Calculated properties

Within r2SCAN on HSE06 geometries, Bi on Si's site next to Pt on Si's site in diamond cubic Si in Fd-3m (charge 0, spin 1/2, about Cs symmetry, nucleus: Si with 3 Si at 2.32 to 2.35 Å and 1 Pt at 2.33 Å, 2.33 Å from the atom with the most spin) (remark: the ground state is unsure; rough, as it's sensitive to the k-mesh; the isotropic part lacks core polarization) is found to have an isotropic ²⁹Si hyperfine coupling a of -4.56 MHz and an axial ²⁹Si hyperfine coupling b (A∥ = a + 2b) of -7.00 MHz.

An interstitial F atom next to a vanadium dopant on a Si site in 4H-SiC in No. 186 (4H polytype, charge -1, spin 1/2, on the hexagonal site of Si, about Cs symmetry, nucleus: Si with 4 C at 1.84 to 1.89 Å, 3.11 Å from the atom with the most spin, mean of 2 alike) was studied in DD-PBE0 on HSE06 geometries (remark: a mean over unlike nuclei or directions; the isotropic part lacks core polarization), where its isotropic ²⁹Si hyperfine coupling a equals -18.0 MHz and its axial ²⁹Si hyperfine coupling b (A∥ = a + 2b) equals -0.97 MHz.